First-principles data

According to DFT (r2SCAN), Y11NbF36 (P1) has a shear modulus of 53 GPa and a tensile modulus of 140 GPa.
At the DFT (r2SCAN) level, Pt9Mn2Sc (P4/mmm) shows a shear modulus of 91 GPa and a tensile modulus of 240 GPa.
At the DFT (r2SCAN) level, Mg4CuO5 (I4/mmm) shows a shear modulus of 115 GPa and a tensile modulus of 283 GPa.
According to DFT (r2SCAN), HgMg3S4 (P-43m) has a shear modulus of 19 GPa and a tensile modulus of 52 GPa.
According to DFT (r2SCAN), Ru2Sn (Pnma) has a shear modulus of 84 GPa and a tensile modulus of 223 GPa.
At the DFT (r2SCAN) level, Ti4CO (R-3m) shows a shear modulus of 36 GPa and a tensile modulus of 100 GPa.
According to DFT (r2SCAN), Al3Fe4 (I4/mmm) has a shear modulus of 75 GPa and a tensile modulus of 192 GPa.
At the r2SCAN+rVV10 level, PbBaI4 (C2/m) shows a shear modulus of 6 GPa and a tensile modulus of 15 GPa.